## Zn12As7Te2 (P1), (10-1) surface
r²SCAN results
remark: perhaps lowered by a distortion
E_surf: 0.4 J m-2

## BaCuN (P42/mmc), (101) surface
r2SCAN+rVV10 results
E_surf: 0.8 J m-2